Simulation summary

Calculations on Ca4PNBr2 (P2/m, no. 10) with r²SCAN + SOC yield a spin splitting of the valence band of 0.00 meV, a VB spin-splitting coefficient α of 0.00 eV Å, a conduction band spin-splitting energy of 0.00 meV and a conduction-band spin-splitting coefficient α of 0.00 eV Å.